DFT results

crystal & space group & theory & remark & energy of mixing ΔE_mix (reference states: NaCl and CsCl, both in space group Fm-3m) [meV/atom] \\
\hline
ordered Cs0.25Na0.75Cl & Pm-3m, no. 221 & GGA-PBEsol & doubtful: the cell and its end members may not have kept one structure & 159.1 \\